low-density amorphous InGaZnO4 (5.53 g/cm³), O atom (bonded to 1 In, 1 Ga and 1 Zn; 3.23 Å from the defect) at interstitial H (charge +1; as a hydroxyl; nearest metals Ga at 2.3 Å, Ga at 2.3 Å, Zn at 2.5 Å, In at 2.9 Å and In at 3.0 Å) / HSE06 on r²SCAN geometries (remark: such values missed their lab check; a learned potential made the glass; includes a lasting rearrangement of the glass) / ¹⁷O quadrupole coupling constant (C_Q): 5.45 MHz